Calculated properties

AlTaO4(110) slab in I41md, 6.9 Å film by HSE06@PBE => electron affinity (EA) 3.8 eV
2H-PbI2 in P-3m1, sheet, 3 layers by r²SCAN+rVV10 => electron affinity (EA) 3.8 eV
InS, phosphorus at the sulfur position in a sheet, 5.56% P by r²SCAN => electron affinity (EA) 5.7 eV
Al2SeS, arsenic at the selenium position in a sheet, 1 in 9 by LDA => electron affinity (EA) 5.4 eV
GeSiO4(100) slab in P-421m, 6.5 Å film by GGA-PBE => electron affinity (EA) 5.5 eV
PtSeTe in P3m1, 2D form, 1 layer by LDA (remark: doubtful) => electron affinity (EA) 4.9 eV
BiSbTe3, silicon at the bismuth position in a sheet, 12.5% Si by HSE => electron affinity (EA) 5.0 eV
W2Mo2SeS3Te4, sheet by HSE06@PBE (remark: doubtful) => electron affinity (EA) 4.2 eV